Calculated properties

Q: What does PBEsol give for O diffusion along the coincidence interface of Ir(111) with N-terminated TiN(111) (matched at 16:13 surface cells, rotated by 13.9°, TiN strained by 0.8% and 0.8%) (remark: the same calculation in r2SCAN missed its lab check; an idealized interface; metastable, as the host can rebuild around the defect; some host atoms leave their sites in the lowest form)?
A: The energy difference between interstitial O and the most stable state of O there is 0.00 eV.